Computed values

| Crystal | Space group | Method | Result |
|---|---|---|---|
| tetragonal Pd<sub>12</sub>CuBi<sub>3</sub> | #123 | DFT (r2SCAN) | average net Bader charge per Pd atom -0.20 e; average net Bader charge per Cu atom 0.26 e; average net Bader charge per Bi atom 0.71 e |
| orthorhombic DyAuAl | #62 | DFT (r2SCAN) | average net Bader charge per Dy atom 1.61 e; average net Bader charge per Au atom -2.83 e; average net Bader charge per Al atom 1.22 e |
| orthorhombic Ti<sub>2</sub>Rh<sub>5</sub>Al | #55 | DFT (r2SCAN) | average net Bader charge per Ti atom 1.55 e; average net Bader charge per Rh atom -1.02 e; average net Bader charge per Al atom 1.98 e |
| orthorhombic HfWGa | #59 | DFT (r2SCAN) | average net Bader charge per Hf atom 1.34 e; average net Bader charge per W atom -0.17 e; average net Bader charge per Ga atom -1.16 e |
| triclinic NaTbSi<sub>2</sub>O<sub>6</sub> | #2 | DFT (r2SCAN) | average net Bader charge per Na atom 0.89 e; average net Bader charge per Tb atom 2.29 e; average net Bader charge per Si atom 3.33 e; average net Bader charge per O atom -1.64 e |
| orthorhombic dilithium metasilicate (Li<sub>2</sub>SiO<sub>3</sub>) | #36 | DFT (r2SCAN) | average net Bader charge per Li atom 0.90 e; average net Bader charge per Si atom 3.31 e; average net Bader charge per O atom -1.70 e |
| La3Au2Sn4 | C2/m | DFT (r2SCAN) | average net Bader charge per La atom 1.54 e; average net Bader charge per Au atom -1.24 e; average net Bader charge per Sn atom -0.54 e |
| AgCrP2O7 | P21/c | r²SCAN+U | average net Bader charge per Ag atom 0.75 e; average net Bader charge per Cr atom 2.02 e; average net Bader charge per P atom 3.89 e; average net Bader charge per O atom -1.51 e |
| Y2NiCoO6 | R-3 | r²SCAN+U | average net Bader charge per Y atom 2.24 e; average net Bader charge per Ni atom 1.35 e; average net Bader charge per Co atom 1.66 e; average net Bader charge per O atom -1.25 e |
| BaCu6Ge2S8 | Pbcm | DFT (r2SCAN) | average net Bader charge per Ba atom 1.50 e; average net Bader charge per Cu atom 0.50 e; average net Bader charge per Ge atom 1.35 e; average net Bader charge per S atom -0.90 e |
| tetragonal BaCu<sub>5</sub>AgP<sub>2</sub> | #123 | DFT (r2SCAN) | average net Bader charge per Ba atom 1.36 e; average net Bader charge per Cu atom 0.15 e; average net Bader charge per Ag atom -0.22 e; average net Bader charge per P atom -0.95 e |
| tetragonal Cu<sub>4</sub>Au<sub>5</sub>Zn | #123 | DFT (r2SCAN) | average net Bader charge per Cu atom 0.37 e; average net Bader charge per Au atom -0.42 e; average net Bader charge per Zn atom 0.62 e |
| BaMgZnAl2 | Imm2 | DFT (r2SCAN) | average net Bader charge per Ba atom 1.16 e; average net Bader charge per Mg atom 1.36 e; average net Bader charge per Zn atom -1.29 e; average net Bader charge per Al atom -0.61 e |
| monoclinic NaUVO<sub>6</sub> | #14 | DFT (r2SCAN) | average net Bader charge per Na atom 0.92 e; average net Bader charge per U atom 3.05 e; average net Bader charge per V atom 2.28 e; average net Bader charge per O atom -1.04 e |
| Sr5Ca6La | Immm | DFT (r2SCAN) | average net Bader charge per Sr atom 0.78 e; average net Bader charge per Ca atom -0.22 e; average net Bader charge per La atom -2.59 e |
| orthorhombic ZrRhCu | #63 | DFT (r2SCAN) | average net Bader charge per Zr atom 1.64 e; average net Bader charge per Rh atom -1.40 e; average net Bader charge per Cu atom -0.24 e |
| monoclinic Ag<sub>3</sub>Au<sub>2</sub>In | #15 | DFT (r2SCAN) | average net Bader charge per Ag atom 0.05 e; average net Bader charge per Au atom -0.40 e; average net Bader charge per In atom 0.66 e |
| Mg2Ni3Rh | R-3m | DFT (r2SCAN) | average net Bader charge per Mg atom 1.61 e; average net Bader charge per Ni atom -0.60 e; average net Bader charge per Rh atom -1.43 e |
| Sr3Ga2ZrO8 | P-3m1 | DFT (r2SCAN) | average net Bader charge per Sr atom 1.63 e; average net Bader charge per Ga atom 1.89 e; average net Bader charge per Zr atom 2.64 e; average net Bader charge per O atom -1.41 e |
| monoclinic CsAu(SeO<sub>4</sub>)<sub>2</sub> | #12 | DFT (r2SCAN) | average net Bader charge per Cs atom 0.94 e; average net Bader charge per Au atom 1.34 e; average net Bader charge per Se atom 2.90 e; average net Bader charge per O atom -1.01 e |
| Fr2PtI6 | Fm-3m | r²SCAN+rVV10 | average net Bader charge per Fr atom 0.82 e; average net Bader charge per Pt atom 0.16 e; average net Bader charge per I atom -0.30 e |
| tetragonal Ta<sub>3</sub>FeRu<sub>2</sub> | #123 | DFT (r2SCAN) | average net Bader charge per Ta atom 1.04 e; average net Bader charge per Fe atom -0.65 e; average net Bader charge per Ru atom -1.24 e |
| triclinic KLi<sub>2</sub>MnBr<sub>6</sub> | #2 | r²SCAN+U+rVV10 | average net Bader charge per K atom 0.86 e; average net Bader charge per Li atom 0.91 e; average net Bader charge per Mn atom 1.45 e; average net Bader charge per Br atom -0.69 e |
| orthorhombic BaHo<sub>2</sub>CoO<sub>5</sub> | #62 | r²SCAN+U | average net Bader charge per Ba atom 1.54 e; average net Bader charge per Ho atom 2.14 e; average net Bader charge per Co atom 1.26 e; average net Bader charge per O atom -1.42 e |
| monoclinic Mg<sub>2</sub>CoGe<sub>2</sub> | #12 | DFT (r2SCAN) | average net Bader charge per Mg atom 1.60 e; average net Bader charge per Co atom -0.65 e; average net Bader charge per Ge atom -1.27 e |
| tetragonal TiGa<sub>3</sub> | #139 | DFT (r2SCAN) | average net Bader charge per Ti atom 1.18 e; average net Bader charge per Ga atom -0.39 e |
| monoclinic CuIrTeO<sub>6</sub> | #15 | r²SCAN+U | average net Bader charge per Cu atom 1.30 e; average net Bader charge per Ir atom 1.85 e; average net Bader charge per Te atom 3.26 e; average net Bader charge per O atom -1.07 e |
| orthorhombic Y<sub>2</sub>Cu<sub>2</sub>Al | #71 | DFT (r2SCAN) | average net Bader charge per Y atom 1.52 e; average net Bader charge per Cu atom -1.50 e; average net Bader charge per Al atom -0.05 e |
| orthorhombic NbNiP<sub>2</sub> | #62 | DFT (r2SCAN) | average net Bader charge per Nb atom 1.38 e; average net Bader charge per Ni atom 0.10 e; average net Bader charge per P atom -0.74 e |
| monoclinic Y<sub>2</sub>Bi<sub>2</sub>O<sub>7</sub> | #4 | DFT (r2SCAN) | average net Bader charge per Y atom 2.26 e; average net Bader charge per Bi atom 2.24 e; average net Bader charge per O atom -1.29 e |
| tetragonal TaNiIrPt | #119 | DFT (r2SCAN) | average net Bader charge per Ta atom 1.71 e; average net Bader charge per Ni atom 0.01 e; average net Bader charge per Ir atom -0.83 e; average net Bader charge per Pt atom -0.89 e |
| orthorhombic Rb<sub>3</sub>CuSi<sub>4</sub> | #59 | DFT (r2SCAN) | average net Bader charge per Rb atom 0.76 e; average net Bader charge per Cu atom -0.28 e; average net Bader charge per Si atom -0.50 e |